Calculated properties

Formula; Symmetry; Functional; Result
H₃LiO₅S; P1; r2SCAN meta-GGA; static dielectric constant ε_0 6
F₇GaHf; Cmme; r2SCAN meta-GGA; calculated minimum direct band gap 7.04 eV
Li₂RhSb; F4̄3m; r2SCAN meta-GGA; net magnetic moment μ 0.0 μB per atom
AuH₇K₃Pd₂; Pmmm; r2SCAN+rVV10; E_f -0.2 eV per atom
CdNa₆O₄; P4₂/nmc; r2SCAN meta-GGA; E_f -1.4 eV per atom
F₆Pb₂Sn; Pnma; r2SCAN+rVV10; net magnetic moment μ 0.0 μB per atom
B₄BeNi₃; Pmm2; r2SCAN meta-GGA; average volume per atom 8 Å³ per atom
BaGe2Te2F2; R3m; r2SCAN+rVV10; average volume per atom 25 Å³ per atom